strontium zirconium telluride (SrZrTe₆) in Amm2, free-standing 2D crystal, number of layers: 1 by vdW-DF-C09 (remark: doubtful) -> cleaving energy 0.55 J m⁻²
Hf3Se2S3Te, sheet by LDA (remark: doubtful) -> EA 5.18 eV